DFT results

We ran HSE06 on r2SCAN geometries on an In atom (neighbours O at 2.07, 2.07, 2.08, 2.17 and 2.38 Å; nearest metal In at 3.20 Å; 3.88 Å from the defect) at interstitial H (charge 0; as H on metal; nearest metals Zn at 1.7 Å, Zn at 2.0 Å, Ga at 2.7 Å, Zn at 2.9 Å and In at 3.2 Å) in amorphous InGaZnO4 (remark: a learned potential made the glass; this method's Ga and In couplings were 30 to 70% too small in two measured radicals; the isotropic part lacks core polarization; this form is never the stable one in HSE06) and found that its isotropic ¹¹⁵In HFCC is -28.9 MHz, its A_min(¹¹⁵In) (hyperfine principal value of smallest magnitude) is -28.0 MHz, its ¹¹⁵In HFCC (intermediate-magnitude principal component) is -29.0 MHz and its principal hyperfine parameter A_ii of ¹¹⁵In (largest in magnitude) is -29.7 MHz.